Calculated properties

| Crystal | Symmetry | Theory | Remark | Enthalpy of mixing ΔH_mix from the Cm end members Ga4Al2N4SbP and Ga4In2N4SbP [meV per atom] |
|---|---|---|---|---|
| Ga4AlInN4SbP | Cm | DFT-PBEsol | doubtful: the cell and its end members may not have kept one structure | 39.90 |